Calculated properties

| crystal | space group | system | method | calculated VBM–CBM gap [eV] |
|---|---|---|---|---|
| Zr4CuAs | P4/mcc | - | HSE | 0.00 |
| CHf5N4 | C2/m, No. 12 | (100) surface plane, 4.6 Å thick layer | HSE | 0.00 |
| Al3CoCu2Hf2Zr | Amm2, No. 38 | (010) surface plane, 5.6 Å thick layer | HSE | 0.00 |
| Li3AgCu2P2S8 | C2 | - | HSE | 3.11 |